{"compound": "Si(100)-(2×1), with one Cl on each dimer atom", "system": "etch step (*O)2(*SiCl)SiCl + Cl(g) → (*O)2SiCl2 + *SiCl• (Cl• breaking the Si-Si dimer bond; O inserted in two of its back bonds), 1.18 nm² cell", "method": "rev-vdW-DF2//r2SCAN+rVV10", "remark": "not checked against measurements; its electronic state is in doubt; without the halogen atom's spin-orbit coupling", "ΔE from the separated reactants to the product [eV]": -2.03}
{"compound": "the reaction Si2H6* → SiH3SiH2* + H* on Si-terminated tetragonal MoSi2(112) precovered with 5.6 I per nm²", "system": "1.24 nm² cell", "method": "optB88-vdW//rev-vdW-DF2", "remark": "not checked against measurements; the surface itself rearranges; the layer rearranges into a higher form than its reference, and a lower one may exist; the search may have missed a lower arrangement of the layer", "ΔE_rxn (species adsorbed separately) [eV]": 0.11}
{"compound": "reaction Al(C2H5)(Cp)* → Al(Cp)* + C2H5* on Al-terminated D023-ZrAl3(110)", "method": "rev-vdW-DF2", "remark": "this method puts whole depositions too far uphill", "ΔE_rxn (species adsorbed separately) [eV]": -0.11}
{"compound": "Y₂Si₂O₇ in the amorphous state", "system": "reaction Si-O + HF → Si-F + H-O of one molecule with one Si-O bond, one reaction site chosen for a low transition state: 1.58 Å bond, attacked Si 4-fold coordinated by O, leaving O linked to 1 Si and 2 Y, making angles of 99° and 158° with the bond", "method": "rev-vdW-DF2 on r2SCAN+rVV10 geometries", "remark": "the same calculation in r2SCAN+rVV10 missed its lab check on reaction energies; a learned potential made the glass; other bonds change too; the search is unsure in glasses with a metal; the molecule splits at another bond first; the attacked bond doesn't fully break", "ΔrE relative to the infinitely separated molecule and glass, negative if exoergic [eV]": -0.34}
{"compound": "the reaction cyclo[CCHCH2CH2CHCHCHCH]* → cyclo[CCHCH2CHCHCHCHCH]* + H* on Al/Cu-terminated θ-CuAl2(101)", "method": "RPBE//rev-vdW-DF2", "remark": "not checked against measurements", "ΔE_rxn (species adsorbed separately) [eV]": 0.27}
{"compound": "the reaction Hf(NH)Cl2* → HfCl2* + NH* on Hf/N-terminated HfN(100)", "method": "rev-vdW-DF2", "remark": "this method puts whole depositions too far uphill", "ΔE_rxn (species adsorbed separately) [eV]": 1.42}
{"compound": "tetragonal SrTiO₃(001) exposing a bare SrO surface plane", "system": "etch step PF3(g) → F (on 3 Sr and 1 Ti) + PF2 (on 1 O and 2 Sr), with the surface's Ti-O, Sr-O and Sr-O parted (PF3 breaking its P-F bond), 1.21 nm² supercell", "method": "r2SCAN+rVV10", "remark": "not checked against measurements", "ΔE from the separated reactants to the product [eV]": -3.11}
{"compound": "otherwise hydrogen-covered (11-20) face of 4H-SiC", "system": "reaction AlCl3(g) → AlCl2* + Cl* (dissociative adsorption; AlCl2 goes to the C atom and Cl to the Si atom) at two bonded surface atoms (bare Si and bare C), cell area 1.07 nm²", "method": "rev-vdW-DF2//r2SCAN+rVV10", "remark": "not checked against measurements", "ΔE_rxn (separated reactants → product) [eV]": -2.83}
{"compound": "H-covered Ge(001)-2×1", "system": "reaction H* + H* → H2(g) (recombinative desorption) at facing atoms of two dimer rows (Ge-H and Ge-H), 2.56 nm² cell", "method": "rev-vdW-DF2//r2SCAN+rVV10", "remark": "not checked against measurements", "reaction energy to the separated products [eV]": 1.46, "surface reaction energy excluding product desorption [eV]": 1.39, "energy needed to release the adsorbed product into the gas phase [eV]": 0.07}
{"compound": "the reaction Mo(C6H6)2* + O* → Mo(cyclo[CCHCHCHCHCH])(C6H6)* + OH* on Mo(321)", "method": "RPBE//rev-vdW-DF2", "remark": "this method puts whole depositions too far uphill; an adsorbate's ring lies on the surface, and has nearly left its metal", "ΔE_rxn (species adsorbed separately) [eV]": -0.08}
{"compound": "elementary step Mo(C₆H₆)₂* + * → Mo(C₆H₆)* + C₆H₆* on Si-terminated Mo₅Si₃(110)", "method": "RPBE//rev-vdW-DF2", "remark": "this method puts whole depositions too far uphill", "ΔE_rxn (species adsorbed separately) [eV]": -1.19}
{"compound": "amorphous Si₄₂C₁₀O₆₄ cell representing H-free SiOC with 9 at.% C", "system": "reaction Si-O + HBr → Si-Br + H-O of one molecule with one Si-O bond, for one 1.67 Å Si–O bond selected for low product energy, attacked Si coordinated by 4 O, leaving O by 2 Si, Si–O–Si angle 133°", "method": "rev-vdW-DF2 on r2SCAN+rVV10 geometries", "remark": "the same calculation in r2SCAN+rVV10 missed its lab check on reaction energies; the glass is a bond-switching model", "ΔrE relative to the infinitely separated molecule and glass, negative if exoergic [eV]": -0.72}
{"compound": "the reaction CH3O* → CH3* + O* on Al/Cu-terminated η2-CuAl(001) (axes b < c < a)", "method": "r2SCAN+rVV10//rev-vdW-DF2", "remark": "not checked against measurements", "ΔE_rxn (species adsorbed separately) [eV]": -0.85}
{"compound": "α-cristobalite SiO2(101) with 4.9 single silanols per nm²", "system": "reaction O-SiH2(NHtBu)* + OH → O-SiH2(OH)* + NHtBu (ligand's substitution by a radical; following O-H* + SiH2(NHtBu)2 → O-SiH2(NHtBu)* + tBuNH2; the grafted Si is bonded to one O of the surface), 1.63 nm² cell", "method": "ωB97M-V//r2SCAN+rVV10 with a CCSD(T) cluster correction", "remark": "not checked against measurements", "energy of the separated products relative to the separated reactants [eV]": -0.68, "reaction energy excluding product desorption (separated reactants to adsorbed products) [eV]": -1.53, "energy needed to release the adsorbed product into the gas phase [eV]": 0.85}
{"compound": "surface step SiH₃N(C(CH₃)(NCH(CH₃)₂))(CH(CH₃)₂)* → SiH₃* + iPr-amd* on Ni/Si-terminated NiSi (010) (cell setting b < a < c)", "system": "iPr-amd: N,N'-diisopropylacetamidinate", "method": "r2SCAN+rVV10//rev-vdW-DF2", "remark": "not checked against measurements; a lower, chelated state may have been missed; a pose with a barely broken bond is lower", "ΔE_rxn (species adsorbed separately) [eV]": -0.69}
{"compound": "InGaZnO₄ in the amorphous state", "system": "reaction In-O + H2S → In-SH + H-O of one molecule with one In-O bond, reaction at one typical 2.12 Å bond, where the attacked In has 5 O ligands and the departing O binds 4 In at 90°, 99° and 117° to that bond", "method": "r2SCAN on r2SCAN+rVV10 geometries", "remark": "the same calculation in r2SCAN+rVV10 missed its lab check on reaction energies; a learned potential made the glass; other bonds change too; the search is unsure in glasses with a metal; the attacked bond doesn't fully break", "ΔrE relative to the infinitely separated molecule and glass, negative if exoergic [eV]": 2.95}
{"compound": "the reaction Ti(CH3C(CH3)O)* → Ti* + CH3C(CH3)O* on Si/Ti-terminated Ti5Si3(0001)", "method": "rev-vdW-DF2", "remark": "this method puts whole depositions too far uphill; the program warned about an electronic state", "ΔE_rxn (species adsorbed separately) [eV]": 0.06}
{"compound": "pristine W(110) surface", "system": "reaction SiCl4 → SiCl3* + Cl* (dissociative adsorption), 1.13 nm² supercell", "method": "r2SCAN+rVV10", "remark": "not checked against measurements; other bonds change too", "ΔE_rxn from the separated reactants to the product [eV]": -3.79}
{"compound": "Ru(0001) with a terrace I coverage of 1.0 nm⁻²", "system": "etch step *RuI + *I → RuI2(g) (the Ru is an adatom, and takes I from the terrace), 1.01 nm² supercell", "method": "r2SCAN+rVV10", "remark": "not checked against measurements; the initial surface has a lower form", "reaction energy excluding product desorption [eV]": 0.11}
{"compound": "anatase TiO₂(001) with a terminal hydroxyl coverage of 4.7 OH/nm²", "system": "reaction O-Ti(OiPr)3* → O-TiH(OiPr)2* + Me2C=O (β-hydride elimination; following O-H* + Ti(OiPr)4 → O-Ti(OiPr)3* + iPrOH; the grafted Ti is bonded to one O and one OH of the surface), 1.28 nm² supercell", "method": "ωB97M-V//r2SCAN+rVV10", "remark": "not checked against measurements", "reaction energy to the separated products [eV]": 2.51, "ΔE_rxn (separated products, best site found) [eV]": 2.18, "surface reaction energy excluding product desorption [eV]": 1.83, "energy needed to release the adsorbed product into the gas phase [eV]": 0.68}
{"compound": "reaction CH3OH* → CH3* + OH* on Rh(111) precovered with 1.3 hfac per nm²", "system": "1.57 nm² cell, hfac: hexafluoroacetylacetonate", "method": "optB88-vdW//rev-vdW-DF2", "remark": "not checked against measurements", "ΔE_rxn (species adsorbed separately) [eV]": 0.13}
{"compound": "Me-amd loss from adsorbed Al(Me-amd)(CH₃)₂ on Co(0001), giving adsorbed Al(CH₃)₂ and adsorbed Me-amd", "system": "Me-amd: N,N'-dimethylacetamidinate", "method": "rev-vdW-DF2", "remark": "this method puts whole depositions too far uphill", "ΔE_rxn (species adsorbed separately) [eV]": 0.31}
{"compound": "reaction HI* → H* + I* on Al/Ni-terminated NiAl(110) precovered with 7.5 I per nm²", "system": "supercell area of 0.94 nm²", "method": "optB88-vdW//rev-vdW-DF2", "remark": "not checked against measurements; the layer rearranges into a higher form than its reference, and a lower one may exist", "ΔE_rxn (species adsorbed separately) [eV]": -0.21}
{"compound": "OSG network (SiCOH) of composition Si₂₂C₂₂O₃₃H₆₆ with as many CH3 groups as silicon atoms", "system": "reaction Si-O + CH3OH → Si-OCH3 + H-O of one molecule with one Si-O bond, single site chosen for a low-energy transition state: bond length 1.64 Å, Si under attack with 3 O and 1 C neighbors, departing O with 2 Si neighbors and a bond angle of 127°", "method": "r2SCAN on r2SCAN+rVV10 geometries", "remark": "the same calculation in r2SCAN+rVV10 missed its lab check on reaction energies; the glass is a bond-switching model", "ΔrE relative to the infinitely separated molecule and glass, negative if exoergic [eV]": 0.06}